Calculated properties

With DFT (r2SCAN), we obtain for one F atom replacing one O atom in a-InGaZnO$_{4}$ (O site with d(O–Ga) = 1.83 Å and d(O–In) = 2.11, 2.18, 2.27 Å in the defect-free cell, ε$_{F}$ at CBM, μ = ½E(F$_{2}$) and ½E(O$_{2}$)) (remark: a learned potential made the glass; not checked against measurements; one site in one model) an E$_{form}$, charge state +1 of -0.91 eV. With rev-vdW-DF2, we obtain for the band of the Hf-O stretch of O bonded to C and Hf (2 modes per cell) at the reacting site after the step O-H* + Hf(OMe)4 → O-Hf(OMe)3* + MeOH on α-cristobalite SiO$_{2}$(101) slab bearing 4.9 single silanols (≡Si-OH) per square nanometer of surface (1.6 nm² surface cell) (remark: such values missed their lab check in r2SCAN+rVV10; the product may have lower forms; less sure, as it couples to atoms that were held) an intensity-weighted ⟨ν̃_harm⟩ of 471 cm⁻¹.